With r2SCAN+rVV10, we obtain for glassy Sn-doped ZnO (21 cation % Sn) (remark: a learned potential made the glass; this method failed its lab check; its conductivities tend to be low) a Allen-Feldman thermal conductivity (100 K) of 0.458 W/(m K), a Allen-Feldman thermal conductivity (150 K) of 0.589 W/(m K), a Allen-Feldman thermal conductivity (200 K) of 0.677 W/(m K), a Allen-Feldman thermal conductivity (250 K) of 0.737 W/(m K), a Allen-Feldman thermal conductivity (400 K) of 0.827 W/(m K) and a Allen-Feldman thermal conductivity (500 K) of 0.853 W/(m K).
Calculations on glassy hafnium silicon aluminum oxide (Si/(Hf+Si+Al) = 0.37, Al/(Hf+Si+Al) = 0.23) with r2SCAN+rVV10 (remark: a learned potential made the glass; this method failed its lab check; its conductivities tend to be low) yield a Allen-Feldman thermal conductivity (100 K) of 0.345 W/(m K), a Allen-Feldman thermal conductivity (150 K) of 0.485 W/(m K), a Allen-Feldman thermal conductivity (200 K) of 0.590 W/(m K), a Allen-Feldman thermal conductivity (250 K) of 0.669 W/(m K), a Allen-Feldman thermal conductivity (400 K) of 0.806 W/(m K) and a Allen-Feldman thermal conductivity (500 K) of 0.854 W/(m K).
Calculations on glassy gallium indium tin zinc oxide (In/(Ga+In+Sn+Zn) = 0.36, Sn/(Ga+In+Sn+Zn) = 0.11, Zn/(Ga+In+Sn+Zn) = 0.08) with r2SCAN+rVV10 (remark: a learned potential made the glass; this method failed its lab check; its conductivities tend to be low) yield a Allen-Feldman thermal conductivity (100 K) of 0.449 W/(m K), a Allen-Feldman thermal conductivity (150 K) of 0.591 W/(m K), a Allen-Feldman thermal conductivity (200 K) of 0.687 W/(m K), a Allen-Feldman thermal conductivity (250 K) of 0.754 W/(m K), a Allen-Feldman thermal conductivity (400 K) of 0.857 W/(m K) and a Allen-Feldman thermal conductivity (500 K) of 0.889 W/(m K).
With r2SCAN+rVV10, we obtain for glassy Ge–Sb–Se (24 at.% Ge, 38 at.% Sb and 38 at.% Se) (remark: a learned potential made the glass; this method failed its lab check; its conductivities tend to be low) a Allen-Feldman thermal conductivity (600 K) of 0.162 W/(m K).
With r2SCAN+rVV10, we obtain for glassy Ge–As–Se–S (23 at.% Ge, 7 at.% As, 39 at.% Se and 31 at.% S) (remark: a learned potential made the glass; this method failed its lab check; its conductivities tend to be low) a Allen-Feldman thermal conductivity (600 K) of 0.149 W/(m K).
Calculations on glassy zinc silicon tungsten oxide (Si/(Zn+Si+W) = 0.21, W/(Zn+Si+W) = 0.2) with r2SCAN+rVV10 (remark: a learned potential made the glass; this method failed its lab check; its conductivities tend to be low) yield a Allen-Feldman thermal conductivity (600 K) of 0.664 W/(m K).
With r2SCAN+rVV10, we obtain for glassy silicon zirconium boron oxide (Zr/(Si+Zr+B) = 0.24, B/(Si+Zr+B) = 0.07) (remark: a learned potential made the glass; the cells have voids; this method failed its lab check; its conductivities tend to be low) a Allen-Feldman thermal conductivity (100 K) of 0.377 W/(m K), a Allen-Feldman thermal conductivity (150 K) of 0.503 W/(m K), a Allen-Feldman thermal conductivity (200 K) of 0.591 W/(m K), a Allen-Feldman thermal conductivity (250 K) of 0.655 W/(m K), a Allen-Feldman thermal conductivity (400 K) of 0.772 W/(m K) and a Allen-Feldman thermal conductivity (500 K) of 0.816 W/(m K).
With r2SCAN+rVV10, we obtain for glassy hafnium tantalum yttrium oxide (Ta/(Hf+Ta+Y) = 0.34, Y/(Hf+Ta+Y) = 0.11) (remark: a learned potential made the glass; this method failed its lab check; its conductivities tend to be low) a Allen-Feldman thermal conductivity (100 K) of 0.401 W/(m K), a Allen-Feldman thermal conductivity (150 K) of 0.551 W/(m K), a Allen-Feldman thermal conductivity (200 K) of 0.665 W/(m K), a Allen-Feldman thermal conductivity (250 K) of 0.750 W/(m K), a Allen-Feldman thermal conductivity (400 K) of 0.889 W/(m K) and a Allen-Feldman thermal conductivity (500 K) of 0.933 W/(m K).